Compound  Space group  System  Method  Energy of formation [eV]  lab value
trigonal Te  P3121  neutral Te vacancy, 27-atom cell, from the pure elements  SevenNet-l3i5 (machine-learned potential)  0.35  Te (P3121): vacancy formation energy = 0.8 eV (single crystal, approximate, from quenched-in acceptor concentration attributed to vacancies, quenching)
Ag₃Au₃In₂  P2  Va_In⁰ defect, 32-atom cell, chemical potentials of the pure elements  GGA-PBEsol  0.26  -